crystal; space group; method; magnetization M [μB/atom]
KBiTc2O6; R3; r2SCAN meta-GGA; 0.0